Simulation summary

At the PBEsol level, In₂GeSiO₇ (Cm, monoclinic) (-0.75% axial strain in the [100] direction) shows an effective mass of electrons of 0.30 mₑ. According to PBE+D3(BJ)-ATM, rutile titanium dioxide (-0.8% axial strain in the [001] direction) (remark: doubtful) has an effective mass of electrons of 0.84 mₑ. As measured, unstrained TiO2 (anatase, I41/amd) has an electron mass of 1 m_e (single crystal).